Crystal  Symmetry  Theory  Mean atomic volume [A^3/atom]
Al3NP2  P63mc, hexagonal  r2SCAN meta-GGA  16.8